First-principles data

Calculations on a surface Ta atom (bonded to 5 N, and to O of the adsorbate; 0.6 Å below the adsorbate-free surface's top heavy atom; one of 2 alike) beside reacted EtCOOH (split into C3H5O2 (on Ta) and H (on Ta)) on bare cubic TaN(100), distorted (coverage 0.65 per nm²) with r2SCAN ΔSCF on r2SCAN+rVV10 geometries (remark: its lab check passed, but had no case like this; the thin slab distorts; the surface is metastable, as it has a lower form; the slab is probably too thin, so it may be 0.4 eV off; its calibration, in a metal, may not carry over; other products may be lower) yield a core-level Ta 4f7/2 binding energy (from the Fermi level, calibrated to one measured line) of 23.94 eV.